{"formula": "H2O2* → 2 OH* on O-precovered Mo(110) (10.7 O/nm²)", "case": "surface cell area 1.12 nm²", "xc": "harmonic transition-state theory on r²SCAN+rVV10//rev-vdW-DF2", "remark": "the same calculation in rev-vdW-DF2 missed its lab check on clean surfaces' barriers; an adsorbed state may be short-lived; the layer has a lower arrangement that the search missed; no saddle, as the path falls straight to the products", "log10(kf/s⁻¹) at 200 °C": 13.0, "log10(kf/s⁻¹) at 300 °C": 13.1, "log10(kf/s⁻¹) at 400 °C": 13.1}
{"formula": "splitting of chemisorbed Al(CH3)F2 into adsorbed Al(CH3)F and a fluorine adatom on Al-terminated Ni2Al3(10-11)", "xc": "harmonic transition-state theory on RPBE//rev-vdW-DF2", "log10(kf/s⁻¹) at 200 °C": 8.5, "log10(kf/s⁻¹) at 300 °C": 9.4, "log10(kf/s⁻¹) at 400 °C": 9.9, "log10 of the backward rate constant in site⁻¹ s⁻¹ at 300 °C and unit coverages": 11.8, "log₁₀ of the surface reaction probability per collision from the gas phase at 300 °C": 0.0}